compound & symmetry & system & theory & length of the most stretched Al–Sc bond at 0% tensile strain [Å] & length of the most stretched Al–Sc bond at 1% tensile strain [Å] & length of the most stretched Al–Sc bond at 2.5% tensile strain [Å] & length of the most stretched Al–Sc bond at 5% tensile strain [Å] & length of the most stretched Al–Sc bond at 7.5% tensile strain [Å] & length of the most stretched Al–Sc bond at 10% tensile strain [Å] \\
\hline
Al3Sc & Pm-3m & L12 structure, in tension along [110], other stresses relaxed & DFT (r2SCAN) & 2.887 & 2.916 & 2.959 & 3.031 & 3.104 & 3.176 \\